{"compound": "diamond-cubic Ge", "space_group": "Fd-3m", "system": "In on Ge's site next to Si on Ge's site, at the measured lattice, charge -1, C3v symmetry", "method": "r²SCAN", "mean distance from Si to 3 Ge neighbours (for the defect's Si, 64-site cell, one k-point) [Å]": 2.381, "net spin moment [μB]": 0}